First-principles data

reduced-density amorphous InGaZnO4 (ρ = 5.24 g cm⁻³), In atom (neighbours O at 2.12, 2.13, 2.14, 2.17 and 2.20 Å; nearest metal Zn at 3.12 Å; 5.33 Å from the defect) at an O vacancy (charge +1; the missing O was bonded to 1 Ga and 2 Zn; nearest metals Ga at 1.9 Å, Zn at 2.3 Å, Zn at 2.3 Å, Zn at 3.1 Å and In at 3.7 Å); LAK on r²SCAN geometries (remark: not checked against measurements; a learned potential made the glass; the isotropic part lacks core polarization; this form is never the stable one in HSE06); isotropic ¹¹⁵In HFCC 129 MHz; ¹¹⁵In A-tensor principal value (smallest by absolute value) 127 MHz; principal ¹¹⁵In hyperfine coupling constant of intermediate magnitude 127 MHz; ¹¹⁵In hyperfine interaction along the principal axis of strongest coupling 133 MHz